Computed values

r2SCAN, from the Fermi surface predicts that Al2Co3Hf (space group P-3m1) has a mean plasma energy ħω_p of 3.06 eV.
r2SCAN, from the Fermi surface predicts that Sr2CuGa (space group Amm2) has a mean plasma energy ħω_p of 3.49 eV.
r2SCAN, from the Fermi surface gives AgTi2 (space group I4/mmm) a mean plasma energy ħω_p of 3.97 eV.
r2SCAN, from the Fermi surface predicts that NiCu2Zn (space group P4/mmm) has a mean plasma energy ħω_p of 6.00 eV.
r2SCAN, from the Fermi surface predicts that Nb5Se4 (space group I4/m) has a mean plasma energy ħω_p of 3.01 eV.
r2SCAN, from the Fermi surface predicts that Ba2Na3Si2 (space group C2/m) has a mean plasma energy ħω_p of 2.04 eV.
r2SCAN, from the Fermi surface gives ZrHfC2 (space group P4/mmm) a mean plasma energy ħω_p of 3.21 eV.
r2SCAN, from the Fermi surface predicts that IrSc2Li (space group Fm-3m) has a mean plasma energy ħω_p of 4.01 eV.
r2SCAN, from the Fermi surface predicts that Y5Si2Sb2 (space group Cmce) has a mean plasma energy ħω_p of 1.94 eV.
r2SCAN, from the Fermi surface gives Ga4PtCa (space group Cmcm) a mean plasma energy ħω_p of 5.09 eV.
r2SCAN+rVV10, from the Fermi surface predicts that BiBeHf (space group Cmcm) has a mean plasma energy ħω_p of 4.14 eV.
r2SCAN, from the Fermi surface predicts that Ir2Sr2Ge (space group C2/c) has a mean plasma energy ħω_p of 1.77 eV.
r2SCAN+rVV10, from the Fermi surface predicts that Hf3N (space group P6322) has a mean plasma energy ħω_p of 2.05 eV.
r2SCAN, from the Fermi surface predicts that Ca2Si3 (space group Cmcm) has a mean plasma energy ħω_p of 3.60 eV.
r2SCAN, from the Fermi surface predicts that AlRe2Si3 (space group P4mm) has a mean plasma energy ħω_p of 4.51 eV.
r2SCAN, from the Fermi surface predicts that ZrTi2Sb (space group P42/mmc) has a mean plasma energy ħω_p of 3.11 eV.
r2SCAN, from the Fermi surface gives ZrHf3N4 (space group Pm-3m) a mean plasma energy ħω_p of 9.03 eV.
r2SCAN, from the Fermi surface gives NaCl-type scandium monoselenide a mean plasma energy ħω_p of 6.03 eV.
r2SCAN, from the Fermi surface predicts that MnP-type IrSi (space group Pnma) has a mean plasma energy ħω_p of 3.83 eV.
r2SCAN, from the Fermi surface gives AlY2Ge3 (space group Pnma) a mean plasma energy ħω_p of 2.88 eV.
r2SCAN, from the Fermi surface gives NiNbB2 (space group Pnma) a mean plasma energy ħω_p of 2.92 eV.
r2SCAN, from the Fermi surface predicts that Ta5B6 (space group Cmmm) has a mean plasma energy ħω_p of 5.25 eV.
r2SCAN, from the Fermi surface gives IrSc3C4 (space group C2/m) a mean plasma energy ħω_p of 2.09 eV.
r2SCAN+rVV10, from the Fermi surface predicts that LaGeBi (space group Cmcm) has a mean plasma energy ħω_p of 4.71 eV.
r2SCAN, from the Fermi surface gives δ3-molybdenum mononitride a mean plasma energy ħω_p of 3.37 eV.
r2SCAN, from the Fermi surface predicts that In3Te2 (space group R-3m) has a mean plasma energy ħω_p of 4.35 eV.
r2SCAN+rVV10, from the Fermi surface predicts that AuGeTe (space group P213) has a mean plasma energy ħω_p of 3.63 eV.
r2SCAN+rVV10, from the Fermi surface predicts that CeRu2Si2 (space group I4/mmm) has a mean plasma energy ħω_p of 3.31 eV.
r2SCAN, from the Fermi surface gives Zr4YN4 (space group I4/m) a mean plasma energy ħω_p of 4.07 eV.
r2SCAN, from the Fermi surface gives AlAgSc2 (space group Fm-3m) a mean plasma energy ħω_p of 3.48 eV.
r2SCAN, from the Fermi surface gives TaGa2 (space group Pnma) a mean plasma energy ħω_p of 3.19 eV.
r2SCAN, from the Fermi surface predicts that RhHf3 (space group Cmcm) has a mean plasma energy ħω_p of 2.79 eV.